Within r2SCAN meta-GGA, NbGa2Al (No. 139) is found to have an elastic shear modulus of 105 GPa and a Young's modulus of elasticity of 250 GPa.

Hf4Pb2C3 (No. 187) (spin polarisation off) was studied in r2SCAN meta-GGA, where its D_calc equals 12.54 g/cm3, its cohesion energy equals 6.80 eV/atom and its D(EF) equals 0.239 per eV per atom.

Within r2SCAN+D4, BSe (No. 160) is found to have an elastic shear modulus of 38 GPa and a Young's modulus of elasticity of 92 GPa.

Within r2SCAN meta-GGA, BaIr2In9 (No. 191) is found to have an elastic shear modulus of 35 GPa and a Young's modulus of elasticity of 90 GPa.